beta-Ga2Se3 (Cc, #9); HSE06; calculated lowest direct band-gap energy E_dir 2.120 eV [experiment: band gap 1.98 eV (β, 300 K, electrical)]
LaSH (P-6m2, #187), at a pressure of 6 GPa; HSE06; calculated lowest direct band-gap energy E_dir 3.328 eV; hole effective mass (harmonic mean over directions) 0.371 m_0
Hf4Ru8SnGe3 (Pm-3m, #221); HSE06; calculated lowest direct band-gap energy E_dir 0.509 eV
C5H7Br2N5 (Pnma, #62), keeping the C5H7Cl2N5 lattice; HSE06+D3; calculated lowest direct band-gap energy E_dir 3.606 eV
Tl2TeCl4I2 (I4/m, #87); sX-LDA; calculated lowest direct band-gap energy E_dir 2.504 eV
monoclinic Ba2BiSbO6; LDA; calculated lowest direct band-gap energy E_dir 2.631 eV
MgCd3O4 (Pmmm, #47), +3% (001) biaxial strain, out-of-plane dimension fixed; HSE06; calculated lowest direct band-gap energy E_dir 1.197 eV; direction-averaged in-plane stress σip (positive for tension) 8.726 GPa
C10H6S2 (P-1, #2), at a pressure of 4 GPa; M05-2X; calculated lowest direct band-gap energy E_dir 5.254 eV
WMoAs2Br2 (P3m1); GW (G0W0@PBEsol); calculated lowest direct band-gap energy E_dir 1.220 eV
W3S2Se2Te2 (P3m1, #156), at a pressure of 1 GPa; CAM-B3LYP (remark: doubtful: the step to a band edge, which was taken from another method's bands, may not hold here); calculated lowest direct band-gap energy E_dir 4.580 eV
SrInGaO4 (Imma, #74), keeping the BaInGaO4 lattice; GW (G0W0@HSE06); calculated lowest direct band-gap energy E_dir 3.533 eV
Ru2Ge3 (R-3c, #167), +1% isotropic strain within the (10-10) plane; mTASK; calculated lowest direct band-gap energy E_dir 0.473 eV [experiment: unstrained Ru2Ge3 (tetragonal (high-temperature), P-4c2): band gap 0.34 eV (high-temperature phase, from resistivity, resistivity vs temperature)]